[DFT-LDA] polar orthorhombic Hf0.5Zr0.5O2 whose cation sites are 6.25% La and 3.12% Ce, with 1.56% of the O sites vacant to compensate, 0 GPa, Zr15Hf14La2CeO63 quasirandom supercell, single configuration, single domain, 1-axis on the long axis, 3-axis on the polarization vector as defined from cubic fluorite (remark: not checked against measurements): piezoelectric tensor element e33 = -1.55 C/m2, piezoelectric tensor element e31 = -0.73 C/m2, piezoelectric tensor element e32 = -1.38 C/m2, piezoelectric tensor element e15 = -0.07 C/m2, piezoelectric tensor element e24 = 0.75 C/m2
[HSE] B-doped wurtzite GaN with B on 20.8% of cation sites, cell and ions relaxed to zero stress, single Ga38B10N48 SQS cell (remark: not checked against measurements): piezoelectrically stiffened longitudinal sound velocity along the c axis = 8.47 km s⁻¹
[r2SCAN+rVV10] isolated slab with 8 metal-atom layers built from bulk P42/nmc HfO2 in the (112) orientation, ε∥ = +3% (biaxial), both faces clean, (hkl) in the 3.6 × 3.6 × 5.2 Å setting (remark: not checked against measurements; the film left that phase as it relaxed, and what it became depends on the search): (E_slab − N·E_bulk)/(2A), with E_bulk at the same strain as the slab = 1.727 J m-2, energy above the unstrained bulk P21/c phase = 695.8 meV per cation, size of the vacuum-level shift from one face to the other = 0.00 eV
[RPBE//r2SCAN+rVV10] initially bare Pt(111), after adsorbing 7.5 Cl per nm², reaction 1/2 Cl2(g) → Cl(surface), 0.80 nm² cell (remark: r2SCAN+rVV10 missed its lab check; r2SCAN+rVV10's magnetism here may be an artefact): mean ΔE_rxn from zero up to this coverage = -0.74 eV, mean reaction energy between 5.0 nm⁻² and this coverage = -0.51 eV
[r2SCAN+rVV10] zinc blende Al0.75Sc0.25N with Ge on 18.8% of the cation sites and compensating vacancies on 6.25% of the cation sites, stress-free, one quasi-random Al24Sc12Ge9N48 cell (remark: not checked against measurements): total energy difference with respect to the wurtzite phase = 63.5 meV per formula unit
[transition-state theory on optB88-vdW//r2SCAN+rVV10] bare W(110), reaction Hf(OtBu)4 → C16H35HfO4* + H* (by C-H scission; Hf(OtBu)4 = tetrakis(tert-butoxo)hafnium) at a full inhibitor layer of 3-hexyne (bound by hexyne → C6H9* + ½ H2; 3.4 per nm²), 1.48 nm² cell, gas at 10 Pa (remark: not checked against measurements; assumes that the H is carried off; with estimated vibrations): log10(r_net / s⁻¹) per site at 150 °C, competing reactions neglected = -26.3, log10(r_net / s⁻¹) per site at 250 °C, competing reactions neglected = -22.7, log10(r_net / s⁻¹) per site at 350 °C, competing reactions neglected = -20.2
[PBEsol + a wind-force scattering model] cubic LiAl3 [Pm-3m], migration of a lattice Li atom into a neighboring V_Li site, jump vector (1, 0, 0) in fractional coordinates, jump length 4 Å (remark: the same calculation in r2SCAN missed its lab check; the calculated sign isn't robust): wind effective valence times resistivity, K, with the current parallel to the atomic jump (negative sign for a wind force along the electron flow) = -18 μΩ·cm
[LAK on r2SCAN geometries] low-density amorphous InGaZnO4 (4.75 g/cm³), O atom (bonded to 1 Ga and 2 Zn; 2.65 Å from the defect) at an O vacancy holding two H (charge +2; as one H on metal and a hydroxyl; the missing O was bonded to 1 In and 3 Zn; nearest metals Zn at 1.9 Å, In at 1.9 Å, Zn at 2.0 Å, Zn at 3.1 Å and Zn at 3.2 Å) (remark: such values missed their lab check; a learned potential made the glass): NQCC C_Q for ¹⁷O = 4.55 MHz
[HSE06+rVV10 on r2SCAN+rVV10 geometries] single Fe adatom on a free-standing pristine 1H-MoTe2 monolayer (remark: not checked against measurements; a trap on the path costs more to leave; assumes that the spin changes freely): through-sheet diffusion barrier from where the atom lands = 0.45 eV
[HSE06 on r2SCAN geometries] hexagonal ZnO (zinc oxide) [P63mc], Sb_O at the inversion domain boundary with the IDB* structure on the (10-10) plane, q = -1 (remark: not checked against measurements): segregation energy at the site closest to the fault plane (negative = bound) = 0.150 eV, segregation energy at the lowest-energy site near the fault (negative = bound) = -0.063 eV
[CCSD(T)//ωB97X-D3(BJ)] the gas-phase dissociative electron attachment e⁻ + SbH2(NHMe) → SbH(NHMe)⁻ + H (remark: not checked against measurements): Eth (thermochemical, 0 K) = 1.57 eV
[PBE0-D3(BJ)//ωB97X-D3(BJ)] gas-phase dissociative ionization e⁻ + P(vinyl)2 → P(vinyl) + C2H3⁺ + 2 e⁻ (remark: not checked against measurements): Eth (thermochemical, 0 K) = 11.97 eV
[r2SCAN-D4/SMD//B3LYP-D4] the aqueous cleavage of the Si-N bond of Si(OH)3-NH2 (a cluster model of silicon nitride) by F⁻, 4 further explicit waters, etchant at 1 mol/L, associative path (remark: this method missed its lab check; the change with temperature is unreliable; ωB97M-V's Si-N barriers are far below those from measured etch rates): base-10 logarithm of the per-bond Eyring rate in s⁻¹ at 80 °C and an etchant concentration of 1 mol L⁻¹ = 5.9
[B2GP-PLYP-D3(BJ)//ωB97X-D3(BJ)] gas-phase dissociation ZnEt2(SMe2) → ZnEt2 + Me2S (remark: not checked against measurements): energy required to break the bond at T = 0 K = 0.30 eV
[PBE0-D3(BJ)//ωB97X-D3(BJ)] gas-phase dissociative ionization e⁻ + InBr3(SMe2) → InBr2(SMe2)⁺ + Br + 2 e⁻ (remark: not checked against measurements): Eth (thermochemical, 0 K) = 10.03 eV
[r2SCAN + SOC] CrB-type PdZr, r2SCAN-optimized geometry with lattice parameters a < c < b (remark: the lattice has imaginary phonons at 295 K in one or more functionals): mean Fermi velocity vF = 4.52 ×10⁵ m/s
[optB88-vdW//r2SCAN+rVV10] amorphous TiO2 with 4.1 OH per nm², reaction O-H* + Ru(dmbd)(CO)3 → O-Ru(CO)3(dmbd·H)* (Ru(dmbd)(CO)3 = tricarbonyl(2,3-dimethylbutadiene)ruthenium), 1.46 nm² cell (remark: not checked against measurements; one patch of a glass that a learned potential made): energy of the adsorbed products relative to the separated reactants = -0.90 eV
[PBEsol ΔSCF on r2SCAN+rVV10 geometries] bare, unpassivated NiSi(010) (space group No. 62, Pnma setting, b shortest), Cl atom (bonded to Mo) of intact adsorbed MoOCl4, surface coverage 0.89 nm⁻² (remark: not checked against measurements; the thin slab distorts; the surface is metastable, as it has a lower form; at best metastable, as a reacted form is lower; a charge-transfer final state, so the main line may lie higher): Cl 2p3/2 XPS chemical shift referenced to Cl bonded to Mo in the free MoOCl4 molecule after addition of the adsorbate-free surface's work function = -3.49 eV
[r2SCAN + SOC + Boltzmann transport with a constant mean free path] 3R-tantalum carbosulfide, cell and coordinates from the r²SCAN meta-GGA (remark: the same calculation in r2SCAN missed its lab check; without dispersion, so weakly bound layers or chains may lie too far apart; so anisotropic that a polycrystal's value can lie far from the mean; numerically unsure, as it hardly conducts in one direction): 1/(e·abs(mean RH)) at 295 K = 2.87 ×10²² cm⁻³
[ωB97X-D3(BJ)] gaseous ZnCl2(CO), name: carbonyldichlorozinc: stockholder (Hirshfeld) charge on Zn = 0.50 e, per-atom Cl Hirshfeld charge = -0.31 e, charge on the carbonyl ligand from Hirshfeld population analysis = 0.12 e
[RPBE//r2SCAN+rVV10] Br-adsorbed Cu(111) (θ = 9.1 Br/nm², initially adsorbate-free surface), reaction Br(g) → Br(surface), surface area of 0.66 nm² per cell (remark: r2SCAN+rVV10 missed its lab check; a rebuilt layer, which a real surface needn't reach): mean ΔE_rxn from zero up to this coverage = -1.91 eV
[TASK on r2SCAN+rVV10 geometries] capacitor at V = 0 (film: wurtzite AlN (0001), both electrodes: RuO2 (101) with O termination), single-domain film, 8 cation layers, strained rutile RuO2 contacts lattice-matched to the film (remark: the same calculation in r2SCAN+rVV10 missed its lab check; an electrode reconstructed; an interface reacted; includes any change in the interface's bonding): n-type SBH difference between polarization states (away from minus toward the electrode) = 1.47 eV
[scalar-relativistic r2SCAN] free pair of neutral beryllium and sodium atoms, lowest-lying state found, rV(r)/(Z_1Z_2) in atomic units (remark: not checked against measurements): screening function φ(2 Å) = 0.00283, screening function φ(2.2 Å) = 0.000689, screening function φ(2.4 Å) = -0.000720, screening function φ(2.6 Å) = -0.00156
[GGA-PBEsol] charge-compensated Bi-doped tetragonal HfO2 (P42/nmc) with Bi on 12.5% of cation sites and vacancies on 3.12% of O sites, cell and ions relaxed to zero stress, single Hf28Bi4O62 SQS cell (remark: not checked against measurements; the tetragonal cell is distorted, and is tetragonal only on average): pseudocubic lattice parameter, shortest axis = 5.110 Å, intermediate pseudocubic lattice parameter = 5.113 Å, longest edge of the pseudocubic cell = 5.190 Å